Formula & System & Functional & Remark & Energy change from the separated reactants to the product [eV] \\
\hline
unmodified α-Al$_2$O$_3$(0001) surface & etch step *AlF2 + HF(g) → *AlF2-F + H (on 1 O), where F is shared with Al (HF splitting its H-F bond; once the site has reacted with 2 HF), A = 1.37 nm² per surface cell & RPBE//r²SCAN+rVV10 & not checked against measurements & -2.92 \\